Computed values

Q: What does r2SCAN meta-GGA give for Ni₂CrSe₄ [Imma]?
A: The worst-axis ρ_0λ is 35.3 ×10⁻¹⁶ Ω m² and the current spin polarisation P is 32 %.

Q: What does r2SCAN meta-GGA give for Pd₈Cu₂Sn [C2/m]?
A: The worst-axis ρ_0λ is 16.3 ×10⁻¹⁶ Ω m².

Task: estimate the r²SCAN+rVV10 result for CuPS₃ [R-3].
Answer: worst-axis ρ_0λ 206 ×10⁻¹⁶ Ω m² and current spin polarisation P -58 %

Task: estimate the r2SCAN meta-GGA result for MnPt₂Cu₅ [Pbam].
Answer: worst-axis ρ_0λ 16.5 ×10⁻¹⁶ Ω m²